## Co5FeS8 (space group F-43m)
r2SCAN results
compression modulus: 106 GPa

## LaNiPdP2 (space group P4/nmm)
r2SCAN results
compression modulus: 136 GPa